Calculated properties

Al2TeO6 (space group P42/mnm)
functional: hybrid DFT (HSE06)
net magnetization: 0.0 Bohr magnetons per atom

Ni2Al5Se2 (space group R-3m)
functional: DFT (r2SCAN)
net magnetization: 0.0 Bohr magnetons per atom